neutral hydrolysis of the Si(OH)2-Si backbond in water on an edge of the H-capped Si10 cage model of Si(100), 3 further explicit waters, in pure water, an alternative to the lowest path found, direct path with no adduct / PBE0-D3(BJ)/SMD//B3LYP-D4 (remark: this method missed its lab check) / Gibbs free energy barrier at 25 °C (largest rise from the reactants or any preceding minimum): 76.6 kJ/mol
aqueous cleavage of the Y-O bond of Y(OH)2(H2O)-OSi(OH)3 (a cluster model of a silicate of Y) by acid hydrolysis with H3O⁺, 3 further explicit waters, etchant at 1 mol/L, hydrolysis / r²SCAN-D4/SMD//B3LYP-D4 (remark: this method missed its lab check; the metal has fewer neighbors than in many solids, so may react far more easily than its film; the metal may hold too few waters; ωB97M-V's barriers on metals are below measured ones; forms with a further bridge, which can be much lower, were left out) / Gibbs free energy barrier at 25 °C (largest rise from the reactants or any preceding minimum): 31.2 kJ/mol / log10 of the per-bond transition state theory rate in s⁻¹ at 25 °C in 1 M etchant: 7.3
OH⁻-mediated Ge–O cleavage of Ge(OH)3-OSiH3, a cluster model of oxidized SiGe, in aqueous solution, 3 further explicit waters, etchant at 1 mol/L, associative path / LC-ωPBE-D3(BJ)/SMD//B3LYP-D4 (remark: this method missed its lab check) / Gibbs free energy barrier at 25 °C (largest rise from the reactants or any preceding minimum): 30.4 kJ/mol / log10 of the per-bond transition state theory rate in s⁻¹ at 25 °C in 1 M etchant: 7.5
reaction with liquid water that breaks the Hf–N bond in a Hf(OH)3-NH2 cluster representing the oxidized surface of hafnium nitride, 3 further explicit waters, in pure water, hydrolysis / PBE0-D3(BJ)/SMD//B3LYP-D4 (remark: this method missed its lab check; the metal has fewer neighbors than in many solids, so may react far more easily than its film; the metal may hold too few waters; ωB97M-V's barriers on metals are below measured ones) / Gibbs free energy barrier at 25 °C (largest rise from the reactants or any preceding minimum): 50.0 kJ/mol / log₁₀(k_TST/s⁻¹) per bond (pure H₂O, 25 °C): 4.0